With DFT-PBE, we obtain for LiBaAlSb$_2$ (space group P2/m) a calculated band-gap energy of 0.17 eV.

Calculations on PrMn$_2$As$_3$O$_{12}$ (space group P2) with DFT (r2SCAN) yield a density ρ of 5.42 g/cm3 and a formation energy ΔE$_{cp}$ relative to the most competing phases of 41 meV atom⁻¹.

With r2SCANh, we obtain for LiZnAl$_3$P$_4$ (space group P-4m2) an average volume per atom of 18.7 Å³/atom.

With hybrid DFT (HSE06), we obtain for NaBi(CO$_3$)$_2$ (space group R32) an average volume per atom of 12.9 Å³/atom.

With hybrid DFT (HSE06), we obtain for LaMg$_2$H$_7$ (space group P4$_1$2$_1$2) a calculated direct gap E$_g$^dir of 2.27 eV.

With DFT (r2SCAN), we obtain for Ag$_3$RuO$_4$ (space group P-1) a density ρ of 7.49 g/cm3, a formation energy ΔE$_{cp}$ relative to the most competing phases of 1 meV atom⁻¹ and a cohesive energy of 3.84 eV/atom.

Calculations on PaPtGe (space group Imm2) with DFT (r2SCAN) yield a calculated band-gap energy of 0.00 eV.

Calculations on cubic Cs3AlF6 (space group Fm-3m) with DFT (r2SCAN) yield a calculated band-gap energy of 7.39 eV.